Crystal & Case & Theory & Remark & Result \\
\hline
the reaction AlClI3* → AlClI2* + I* on Al/Co-terminated CoAl(110) & - & harmonic transition-state theory on RPBE//rev-vdW-DF2 & an adsorbate has partly split; the saddle is mainly another motion than the bond's breaking & log10 of the reverse rate coefficient in s⁻¹ per surface site at 300 °C, for unit coverages of the reacting species -2.3 \\
the reaction Ru(acac)3* + O* → Ru(CH3C(O)CHC(CH2)O)(acac)2* + OH* on Ru(0001) & acac: acetylacetonate & harmonic transition-state theory on rev-vdW-DF2 & this method missed its lab check on barriers; close to its periodic image, so may depend on the cell's size; the barrier may be too low, as DFT didn't follow the whole path & log10 of the reverse rate coefficient in s⁻¹ per surface site at 300 °C, for unit coverages of the reacting species -6.7 \\
ALD surface step SiH$_{4}$* + Br* → SiH$_{3}$* + HBr* on Mo(110) with 6.2 nm⁻² of preadsorbed Br & 1.12 nm² cell & harmonic transition-state theory on r2SCAN+rVV10//rev-vdW-DF2 & the same calculation in rev-vdW-DF2 missed its lab check on clean surfaces' barriers; an adsorbed state may be short-lived; the barrier may be too high, as the path starts above the reactants' lowest state; only an estimate, as no saddle converged; further bonds break past the saddle & log10 of the reverse rate coefficient in s⁻¹ per surface site at 300 °C, for unit coverages of the reacting species 8.3 \\
dissociation of adsorbed AlH$_{2}$Cl into adsorbed AlH$_{2}$ and an adsorbed Cl atom on Al-terminated γ-TiAl(110) & - & harmonic transition-state theory on optB88-vdW//rev-vdW-DF2 & the same calculation in rev-vdW-DF2 missed its lab check on barriers & log10 of the reverse rate coefficient in s⁻¹ per surface site at 300 °C, for unit coverages of the reacting species 11.8; log10 of the reaction probability per gas-surface collision at 300 °C 0.0 \\
Ti(CH3CH(CH2)CH3)I3* + H* → TiI3* + CH3CH(CH3)CH3* on the Al-terminated Al3Ti(110) surface & - & harmonic transition-state theory on r2SCAN+rVV10//rev-vdW-DF2 & the same calculation in rev-vdW-DF2 missed its lab check on barriers; the path may rise further; only an estimate, as no saddle converged & log10 of the reverse rate coefficient in s⁻¹ per surface site at 300 °C, for unit coverages of the reacting species -0.4 \\
the reaction Sc(cyclo[C(CH2)CHCHCHCH])* → Sc* + cyclo[C(CH2)CHCHCHCH]* on Al/Sc-terminated Al3Sc(111) precovered with 12.1 N per nm² & 1.16 nm² cell & harmonic transition-state theory on rev-vdW-DF2 & this method missed its lab check on clean surfaces' barriers; the surface itself rearranges; the layer rearranges into a higher form than its reference, and a lower one may exist; the layer rearranges into a lower form than its reference; the layer has a lower arrangement that the search missed; counts from the reactant's rearranged layer; the top may be too high, as its layer is in a higher form than the reactant's; may include a further rebuilding of the surface & log10 of the reverse rate coefficient in s⁻¹ per surface site at 300 °C, for unit coverages of the reacting species -10.8 \\
the reaction W(C2H4)Br4* → WBr4* + C2H4* on W(110) & - & harmonic transition-state theory on r2SCAN+rVV10//rev-vdW-DF2 & the same calculation in rev-vdW-DF2 missed its lab check on barriers; only an estimate, as no saddle converged; a reactant or product has no intact minimum & log10 of the reverse rate coefficient in s⁻¹ per surface site at 300 °C, for unit coverages of the reacting species 1.9 \\
cleavage of hydrogen from surface-bound CHCHCHCH, with CHCHCHC and H both staying adsorbed, on C54-TiSi$_{2}$(111) terminated by silicon & - & harmonic transition-state theory on r2SCAN+rVV10//rev-vdW-DF2 & the same calculation in rev-vdW-DF2 missed its lab check on barriers; the surface itself rearranges & log10 of the reverse rate coefficient in s⁻¹ per surface site at 300 °C, for unit coverages of the reacting species 5.4 \\
the reaction SiH2SiH2* → 2 SiH2* on Si-terminated IrSi(011) (axes b < a < c) & - & harmonic transition-state theory on optB88-vdW//rev-vdW-DF2 & the same calculation in rev-vdW-DF2 missed its lab check on barriers & log10 of the reverse rate coefficient in s⁻¹ per surface site at 300 °C, for unit coverages of the reacting species 0.9 \\
reaction cyclo[CH(SiI3)CHCHCHCH]* → cyclo[CH(SiI2)CHCHCHCH]* + I* on Si-terminated hexagonal MoSi2(10-11) & - & harmonic transition-state theory on RPBE//rev-vdW-DF2 & the surface itself rearranges & log10 of the reverse rate coefficient in s⁻¹ per surface site at 300 °C, for unit coverages of the reacting species 4.4 \\
RhH(PF$_{3}$)* dissociation into RhH* and PF$_{3}$* on Rh(111) & - & harmonic transition-state theory on optB88-vdW//rev-vdW-DF2 & the same calculation in rev-vdW-DF2 missed its lab check on barriers & log10 of the reverse rate coefficient in s⁻¹ per surface site at 300 °C, for unit coverages of the reacting species 12.0 \\
the reaction C2* → 2 C* on Si-terminated CoSi2(111) & - & harmonic transition-state theory on r2SCAN+rVV10//rev-vdW-DF2 & the same calculation in rev-vdW-DF2 missed its lab check on barriers; the surface itself rearranges; the saddle has no imaginary mode on a rigid slab; the barrier may be too low, as DFT didn't follow the whole path & log10 of the reverse rate coefficient in s⁻¹ per surface site at 300 °C, for unit coverages of the reacting species 7.3 \\